Within r²SCAN+SOC, a (001)-oriented surface of tantalum aluminum boride TaAlB (Cmcm) (7.7 Å film) (remark: doubtful: it includes the strain energy of another functional's geometry) is found to have a surface energy of 2.58 J/m2.

Within PBEsol, a (110)-oriented surface of palladium silver gallium fluoride PdAg<sub>2</sub>GaF<sub>6</sub> (P-1) (12.9 Å film) (remark: doubtful: the cells may differ in a second way, such as a distortion that only some of them made, so their differences needn't come from the stated change) is found to have a surface energy of 0.42 J/m2.

The (001) surface of RbSb2Se4 (P-1) (9.3 Å film) was studied in optPBE-vdW (remark: doubtful: it includes the strain energy of another functional's geometry), where its surface energy equals 0.29 J/m2.

Within PBEsol, a (100)-oriented surface of magnesium zirconium nitride MgZr<sub>3</sub>N<sub>4</sub> (I4/mmm) (6.8 Å film) is found to have a surface energy of 1.51 J/m2.

an alpha-UO<sub>3</sub>(10-10) slab (P-3m1) (13.0 Å film) was studied in r²SCAN+D3(BJ) (remark: doubtful: it includes the strain energy of another functional's geometry), where its surface energy equals 0.86 J/m2.

The (101) surface of CuAl5 (P4/mmm) (13.6 Å film) was studied in PBEsol+D3 (remark: doubtful: it includes the strain energy of another functional's geometry), where its surface energy equals 1.44 J/m2.

A (110)-oriented surface of gold zinc germanide Au<sub>5</sub>Zn<sub>4</sub>Ge (P4/mmm) (6.8 Å film) was studied in HSE06 (remark: doubtful: it includes the strain energy of another functional's geometry), where its surface energy equals 0.67 J/m2.

Within r²SCAN+rVV10, the (100) surface of LaNiCuSi2 (P4/nmm) (6.1 Å film) is found to have a surface energy of 1.74 J/m2.

A (010)-oriented surface of magnesium cadmium zinc sulfide Mg<sub>2</sub>CdZnS<sub>4</sub> (Cm) (4.0 Å film) was studied in r2SCAN, where its surface energy equals 0.47 J/m2.

Within r²SCAN+D4, the (100) surface of In2STe2 (Imm2) (6.5 Å film) is found to have a surface energy of 0.46 J/m2.

Within r2SCAN, the (100) surface of CaMg2Zn9 (C2/m) (8.5 Å film) is found to have a surface energy of 1.02 J/m2.

Within r²SCAN+D3(BJ)-ATM, a ScBi<sub>2</sub>S<sub>4</sub>Cl(010) slab (C2/m) (5.9 Å film) (remark: doubtful: it includes the strain energy of another functional's geometry) is found to have a surface energy of 0.89 J/m2.

A (110)-oriented surface of InSn intermetallic (I4<sub>1</sub>/amd) (5.1 Å film) was studied in LDA (remark: doubtful: it includes the strain energy of another functional's geometry), where its surface energy equals 0.59 J/m2.

A (11-20)-oriented surface of SrCuBi intermetallic (P6<sub>3</sub>/mmc) (6.9 Å film) was studied in r2SCAN, where its surface energy equals 0.78 J/m2.

A (11-20)-oriented surface of scandium carbide Sc<sub>2</sub>C (P-3m1) (11.5 Å film) was studied in r2SCAN, where its surface energy equals 1.71 J/m2.

A (100)-oriented surface of Mg<sub>5</sub>La<sub>2</sub>Sc intermetallic (I4/mmm) (5.0 Å film) was studied in MACE-MPA-0 (machine-learned potential), where its surface energy equals 0.73 J/m2.

Within LDA, the (100) surface of Pb3S2Se (Immm) (8.4 Å film) (remark: doubtful: it includes the strain energy of another functional's geometry) is found to have a surface energy of 0.47 J/m2.

A (100)-oriented surface of lanthanum cobalt telluride La<sub>4</sub>CoTe<sub>2</sub> (I4/mmm) (9.7 Å film) was studied in HSE06 (remark: doubtful: it includes the strain energy of another functional's geometry), where its surface energy equals 0.54 J/m2.

a BiSO<sub>3</sub>F(010) slab (P2<sub>1</sub>/m) (7.1 Å film) was studied in PBEsol, where its surface energy equals 0.24 J/m2.

Within HSE06, a (11-20)-oriented surface of Mg<sub>2</sub>LaZn<sub>2</sub>Sn<sub>2</sub> intermetallic (R-3m) (9.4 Å film) (remark: doubtful: it includes the strain energy of another functional's geometry) is found to have a surface energy of 0.65 J/m2.

A (100)-oriented surface of TiMoCu intermetallic (P4/nmm) (6.2 Å film) was studied in LDA (remark: doubtful: it includes the strain energy of another functional's geometry), where its surface energy equals 3.03 J/m2.

A (110)-oriented surface of Ta<sub>3</sub>V intermetallic (Fm-3m) (9.1 Å film) was studied in MACE-MPA-0 (machine-learned potential), where its surface energy equals 2.19 J/m2.

Within PBEsol, a B<sub>2</sub>PSb(11-20) slab (R3m) (10.4 Å film) is found to have a surface energy of 1.26 J/m2.

The (001) surface of LaPd4Sn2 (P42/mnm) (10.6 Å film) was studied in r²SCAN+SOC (remark: doubtful: it includes the strain energy of another functional's geometry), where its surface energy equals 1.31 J/m2.

a Cs<sub>2</sub>PoI<sub>6</sub>(111) slab (Fm-3m) (13.5 Å film) was studied in HSE06, where its surface energy equals 0.04 J/m2.

Within MS2, a (110)-oriented surface of silver lead bromide Ag<sub>2</sub>PbBr<sub>4</sub> (C2/m) (12.7 Å film) (remark: doubtful: it includes the strain energy of another functional's geometry) is found to have a surface energy of 0.14 J/m2.

The (11-20) surface of BaSrSbI (R3m) (7.3 Å film) was studied in SevenNet-0 (machine-learned potential), where its surface energy equals 0.39 J/m2.

Within TM, an Y<sub>6</sub>C<sub>2</sub>PS<sub>3</sub>(010) slab (C2/m) (11.3 Å film) (remark: doubtful: it includes the strain energy of another functional's geometry) is found to have a surface energy of 2.02 J/m2.

A (110)-oriented surface of Ni<sub>3</sub>ZnAl<sub>2</sub> intermetallic (P4/mmm) (8.1 Å film) was studied in HISS (remark: doubtful: it includes the strain energy of another functional's geometry), where its surface energy equals 1.77 J/m2.

Within SevenNet-l3i5 (machine-learned potential), the (010) surface of Rh3Co7 (Amm2) (12.8 Å film) is found to have a surface energy of 2.10 J/m2.

The (001) surface of TlCdBr3 (Pnma) (15.2 Å film) was studied in PET-OMAD-S (machine-learned potential), where its surface energy equals 0.10 J/m2.

A (101)-oriented surface of Mg<sub>4</sub>ZrAg<sub>5</sub> intermetallic (P4/mmm) (12.4 Å film) was studied in SevenNet-l3i5 (machine-learned potential), where its surface energy equals 0.90 J/m2.